Co2V2O7 in Fdd2 was studied in r²SCAN+U, where its mass per unit volume equals 3.87 g/cm3 and its decomposition energy (negative if stable) equals 20 meV/atom. rhombohedral W₂Se₃S in #160 was studied in r²SCAN+rVV10, where its mass per unit volume equals 8.77 g/cm3, its decomposition energy (negative if stable) equals 3 meV/atom and its cohesive energy equals 5.35 eV atom⁻¹.